{"formula": "Na2SiN2", "sg": "No. 72", "xc": "DFT-r2SCAN", "heat of formation [eV per atom]": -0.75}
{"formula": "Ba2CaCl6", "sg": "No. 189", "xc": "r2SCAN+rVV10", "heat of formation [eV per atom]": -2.94}
{"formula": "LiBaScF6", "sg": "No. 216", "xc": "DFT-HSE06", "calculated smallest valence-to-conduction band separation at the same k-point [eV]": 9.22}
{"formula": "BaThPd2P2", "sg": "No. 194", "xc": "DFT-r2SCAN", "spectral bandwidth of optical hyperbolicity [eV]": 0.00, "chroma in the L*a*b* color space": 10, "CIELAB lightness": 75, "a*": 1, "yellowness (b*)": 10, "integrated solar absorptance A_sol of an optically flat surface [%]": 55}